Simulation summary

compound, system, theory, remark, result
dissociation of adsorbed IrCl(CO)3 into adsorbed Ir(CO)3 and adsorbed Cl on the Si-terminated (011) surface of IrSi (b < a < c setting) precovered with 19.1 Ir per nm², 1.57 nm² surface supercell, harmonic transition-state theory on rev-vdW-DF2, "this method missed its lab check on clean surfaces' barriers; an adsorbed state may be short-lived; it may split as it lands; may be too fast, as any rise to the separated fragments isn't counted", log10(kf/s⁻¹) at 200 °C 10.7; log10(kf/s⁻¹) at 300 °C 10.9; log10(kf/s⁻¹) at 400 °C 11.1
the reaction SiI3CH3* → SiI2CH3* + I* on Si/Ti-terminated C54-TiSi2(131) (axes a < b < c), -, harmonic transition-state theory on optB88-vdW//rev-vdW-DF2, the same calculation in rev-vdW-DF2 missed its lab check on barriers; an adsorbate has partly split; it probably has a faster way to split; further bonds break past the saddle, log10(kf/s⁻¹) at 200 °C 12.3; log10(kf/s⁻¹) at 300 °C 12.3; log10(kf/s⁻¹) at 400 °C 12.3
SiHCl3* → SiHCl2* + Cl* step on Si-terminated CoSi2(111) at a CO precoverage of 3.6 nm⁻², 1.12 nm² surface supercell, harmonic transition-state theory on r2SCAN+rVV10//rev-vdW-DF2, the same calculation in rev-vdW-DF2 missed its lab check on clean surfaces' barriers, "log10(kf/s⁻¹) at 200 °C -3.0; log10(kf/s⁻¹) at 300 °C -0.3; log10(kf/s⁻¹) at 400 °C 1.7; log10(k_rev/s⁻¹) at 300 °C, per site at unit coverages -3.6; log10 of the probability of reaction per impinging gas molecule at 300 °C, provided the layer does not block it -12.3"
adsorbed Mo(OH)Cl4 + adsorbed H → adsorbed MoCl4 + adsorbed H2O on Si-terminated Mo5Si3(110), -, harmonic transition-state theory on optB88-vdW//rev-vdW-DF2, "the same calculation in rev-vdW-DF2 missed its lab check on barriers; the barrier may be far too high, as the path may not begin at the reactant's lowest pose; only an estimate, as no saddle converged; further bonds break past the saddle", "log₁₀(k1/s⁻¹), forward step, per site with θ = 1 for each adsorbed reactant, T = 200 °C -4.0; log₁₀(k1/s⁻¹), forward step, per site with θ = 1 for each adsorbed reactant, T = 300 °C -0.7; log₁₀(k1/s⁻¹), forward step, per site with θ = 1 for each adsorbed reactant, T = 400 °C 1.7"
elementary step TiCl4(ads) + H(ads) → TiCl3(ads) + HCl(ads) on Al-terminated Al3Ti(110) at a precoverage of 17.1 H nm⁻², 1.4 nm² surface supercell, harmonic transition-state theory on RPBE//rev-vdW-DF2, "an adsorbed state may be short-lived; the barrier may be far too high, as the path may not begin at the reactant's lowest pose; the surface itself rearranges; the layer rearranges into a higher form than its reference, and a lower one may exist; the search may have missed a lower arrangement of the layer; may be too fast, as any rise to the separated fragments isn't counted", "log₁₀(k1/s⁻¹), forward step, per site with θ = 1 for each adsorbed reactant, T = 200 °C -14.1; log₁₀(k1/s⁻¹), forward step, per site with θ = 1 for each adsorbed reactant, T = 300 °C -9.4; log₁₀(k1/s⁻¹), forward step, per site with θ = 1 for each adsorbed reactant, T = 400 °C -6.0"
dissociation of adsorbed IrF6 into adsorbed IrF5 and F on H-precovered Ir(211) (5.5 H atoms per nm²), 1.09 nm² surface supercell, harmonic transition-state theory on rev-vdW-DF2, "this method missed its lab check on clean surfaces' barriers; may be too fast, as any rise to the separated fragments isn't counted", "log10(kf/s⁻¹) at 200 °C 9.9; log10(kf/s⁻¹) at 300 °C 10.4; log10(kf/s⁻¹) at 400 °C 10.7; log10 of the probability of reaction per impinging gas molecule at 300 °C, provided the layer does not block it 0.0"
reaction Ru(CO)4* → Ru(CO)3* + CO* on Ru/Si-terminated CsCl-type RuSi(110) precovered with 5.1 Cl per nm², 0.97 nm² surface supercell, harmonic transition-state theory on optB88-vdW//rev-vdW-DF2, "the same calculation in rev-vdW-DF2 missed its lab check on clean surfaces' barriers; the layer rearranges into a higher form than its reference, and a lower one may exist; the barrier may be too high, as the path starts above the reactants' lowest state; the saddle has no imaginary mode on a rigid slab; may be too fast, as any rise to the separated fragments isn't counted", log10(kf/s⁻¹) at 200 °C 4.1; log10(kf/s⁻¹) at 300 °C 5.5; log10(kf/s⁻¹) at 400 °C 6.5
reaction Al(EtCp)(CH3)2* → Al(CH3)2* + (EtCp)* on Al/Ru-terminated RuAl(110), -, harmonic transition-state theory on r2SCAN+rVV10//rev-vdW-DF2, "the same calculation in rev-vdW-DF2 missed its lab check on barriers; an adsorbate's ring lies on the surface, and has nearly left its metal; the slab's lower magnetic state isn't used; further bonds break past the saddle", log10(kf/s⁻¹) at 200 °C 11.7; log10(kf/s⁻¹) at 300 °C 12.1; log10(kf/s⁻¹) at 400 °C 12.4
reaction Ru(CH3)Cp(CO)2* → Ru(CH3)Cp(CO)* + CO* on Ru(0001) precovered with 10.1 O per nm², 1.59 nm² surface supercell, harmonic transition-state theory on r2SCAN+rVV10//rev-vdW-DF2, "the same calculation in rev-vdW-DF2 missed its lab check on clean surfaces' barriers; may be too fast, as any rise to the separated fragments isn't counted", "log10(kf/s⁻¹) at 200 °C 11.6; log10(kf/s⁻¹) at 300 °C 11.9; log10(kf/s⁻¹) at 400 °C 12.2; log10 of the probability of reaction per impinging gas molecule at 300 °C, provided the layer does not block it 0.0"
surface step HCOOH* → HCO* + OH* on Rh (111) precovered by 1.9 (EtCp) per nm², 1.57 nm² surface supercell, harmonic transition-state theory on rev-vdW-DF2, this method missed its lab check on clean surfaces' barriers, "log10(kf/s⁻¹) at 200 °C 8.4; log10(kf/s⁻¹) at 300 °C 9.1; log10(kf/s⁻¹) at 400 °C 9.6; log10(k_rev/s⁻¹) at 300 °C, per site at unit coverages 7.2"
the reaction cyclo[C(CHCH2)CCHCHCH]* → cyclo[C(CHCH2)CCCHCH]* + H* on Al-terminated NiAl(100), -, harmonic transition-state theory on r2SCAN+rVV10//rev-vdW-DF2, the same calculation in rev-vdW-DF2 missed its lab check on barriers, "log10(kf/s⁻¹) at 200 °C -0.1; log10(kf/s⁻¹) at 300 °C 2.3; log10(kf/s⁻¹) at 400 °C 3.9; log10(k_rev/s⁻¹) at 300 °C, per site at unit coverages 0.3"
the reaction cyclo[C(CH3)N(CH3)SiN(CH3)]* → SiN(C(CH3)(NCH3))(CH3)* on Ni/Si-terminated NiSi(010) (axes b < a < c), -, harmonic transition-state theory on r2SCAN+rVV10//rev-vdW-DF2, the same calculation in rev-vdW-DF2 missed its lab check on barriers, log10(kf/s⁻¹) at 200 °C 10.9; log10(kf/s⁻¹) at 300 °C 11.2; log10(kf/s⁻¹) at 400 °C 11.5; log10(k_rev/s⁻¹) at 300 °C 5.9
C2H2* → CHC* + H* on the Al-terminated D0₂₃ ZrAl3(110) surface, -, harmonic transition-state theory on optB88-vdW//rev-vdW-DF2, the same calculation in rev-vdW-DF2 missed its lab check on barriers, "log10(kf/s⁻¹) at 200 °C -1.8; log10(kf/s⁻¹) at 300 °C 0.9; log10(kf/s⁻¹) at 400 °C 2.9; log10(k_rev/s⁻¹) at 300 °C, per site at unit coverages 6.3; log10 of the reactive uptake coefficient per gas-surface collision at T = 300 °C 0.0"
the reaction Si2Cl6* → 2 SiCl3* on Si-terminated tetragonal MoSi2(112) precovered with 4.8 Br per nm², 1.24 nm² cell, harmonic transition-state theory on RPBE//rev-vdW-DF2, "the surface itself rearranges; the layer rearranges into a higher form than its reference, and a lower one may exist; the barrier may be too low, as DFT didn't follow the whole path; DFT didn't follow the whole path; may be too fast, as any rise to the separated fragments isn't counted; the reactant is unbound in this method, so this means little", log10(kf/s⁻¹) at 200 °C -38.1; log10(kf/s⁻¹) at 300 °C -29.3; log10(kf/s⁻¹) at 400 °C -23.2
the reaction SiHF3* → SiF3* + H* on Si-terminated HfSi(210) (axes b < c < a), -, harmonic transition-state theory on r2SCAN+rVV10//rev-vdW-DF2, the same calculation in rev-vdW-DF2 missed its lab check on barriers, "log10(kf/s⁻¹) at 200 °C 11.9; log10(kf/s⁻¹) at 300 °C 12.2; log10(kf/s⁻¹) at 400 °C 12.4; log10(k_rev/s⁻¹) at 300 °C, per site at unit coverages 12.1; log10 of the reactive uptake coefficient per gas-surface collision at T = 300 °C 0.0"
CH3OH* dissociation to CH3O* + H* on CH2CHCH2/Mo(321) with 2.7 CH2CHCH2 species/nm², 1.11 nm² surface supercell, harmonic transition-state theory on rev-vdW-DF2, this method missed its lab check on clean surfaces' barriers, log10(kf/s⁻¹) at 200 °C 12.8; log10(kf/s⁻¹) at 300 °C 12.9; log10(kf/s⁻¹) at 400 °C 12.9
reaction SiH3Cl* → SiH3* + Cl* on Si-terminated tetragonal WSi2(112) precovered with 4.8 CH3 per nm², 1.24 nm² surface supercell, harmonic transition-state theory on r2SCAN+rVV10//rev-vdW-DF2, "the same calculation in rev-vdW-DF2 missed its lab check on clean surfaces' barriers; the barrier may be too high, as the path starts above the reactants' lowest state; the surface itself rearranges; the layer rearranges into a higher form than its reference, and a lower one may exist; DFT didn't follow the whole path", "log10(kf/s⁻¹) at 200 °C -6.8; log10(kf/s⁻¹) at 300 °C -3.6; log10(kf/s⁻¹) at 400 °C -1.4; log10(k_rev/s⁻¹) at 300 °C, per site at unit coverages 1.0; log10 of the probability of reaction per impinging gas molecule at 300 °C, provided the layer does not block it -17.1"
reaction Ti(CH3)2Cp2* → Ti(CH3)2(Cp)* + (Cp)* on N/Ti-terminated TiN(100), -, harmonic transition-state theory on optB88-vdW//rev-vdW-DF2, the same calculation in rev-vdW-DF2 missed its lab check on barriers; DFT didn't follow the whole path, "log10(kf/s⁻¹) at 200 °C 0.9; log10(kf/s⁻¹) at 300 °C 3.0; log10(kf/s⁻¹) at 400 °C 4.5; log10(k_rev/s⁻¹) at 300 °C, per site at unit coverages -7.5; log10 of the reactive uptake coefficient per gas-surface collision at T = 300 °C -5.4"
"Ni(CH2CHCH2)2* → Ni(CH2CHCH2)* + CH2CHCH2* on H-precovered, Si-terminated NiSi2(111) (7.8 H/nm²)", 1.15 nm² surface supercell, harmonic transition-state theory on rev-vdW-DF2, "this method missed its lab check on clean surfaces' barriers; the layer rearranges into a higher form than its reference, and a lower one may exist; may be too fast, as any rise to the separated fragments isn't counted", log10(kf/s⁻¹) at 200 °C 9.9; log10(kf/s⁻¹) at 300 °C 10.5; log10(kf/s⁻¹) at 400 °C 11.0
"breakdown of surface-bound CCHCHCC to adsorbed CHCHC and C2 fragments on (010)-oriented ScSi (Sc/Si surface termination, unit cell edges c < a < b)", -, harmonic transition-state theory on optB88-vdW//rev-vdW-DF2, the same calculation in rev-vdW-DF2 missed its lab check on barriers, "log10(kf/s⁻¹) at 200 °C 3.2; log10(kf/s⁻¹) at 300 °C 4.9; log10(kf/s⁻¹) at 400 °C 6.1; log10(k_rev/s⁻¹) at 300 °C, per site at unit coverages 1.9"
reaction Cu(P(CH3)3)(acac)* → Cu(acac)* + P(CH3)3* on Al-terminated θ-CuAl2(001) precovered with 2.7 CH3CH(CH2)CH3 per nm², "1.83 nm² cell, acac: acetylacetonate", harmonic transition-state theory on optB88-vdW//rev-vdW-DF2, "the same calculation in rev-vdW-DF2 missed its lab check on clean surfaces' barriers; the surface itself rearranges; a bond is so stretched that an adsorbate may be little more than its pieces; the layer rearranges into a higher form than its reference, and a lower one may exist; an adsorbed state may be short-lived; it may split as it lands; the saddle has no imaginary mode on a rigid slab; the search may have missed a lower arrangement of the layer; may be too fast, as any rise to the separated fragments isn't counted; further bonds break past the saddle", log10(kf/s⁻¹) at 200 °C 3.0; log10(kf/s⁻¹) at 300 °C 4.7; log10(kf/s⁻¹) at 400 °C 5.8